First-principles data

- cyclo-CH(O)CHCHCHCHCH adsorption structure on Ru(0001): r2SCAN+rVV10//rev-vdW-DF2 (remark: the same calculation in rev-vdW-DF2 missed its lab check) formation energy (against H2O(g), CH4(g) and H2(g)) 5.22 eV
- body-centered cubic Mo, F_i diffusion, path: the lowest for long-range travel: DFT (PBEsol) (remark: this method missed its lab check) migration volume (positive if pressure raises the barrier) 0.1 Å³, slope of the migration barrier with tensile biaxial strain in the (110) plane (minimum over orientations) -124 meV/%, slope of the migration barrier with tensile biaxial strain in the (110) plane (maximum over orientations) 24 meV/%, slope of the migration barrier with tensile strain under uniaxial stress along [100] (minimum over orientations) -68 meV/%, slope of the migration barrier with tensile strain under uniaxial stress along [100] (maximum over orientations) 33 meV/%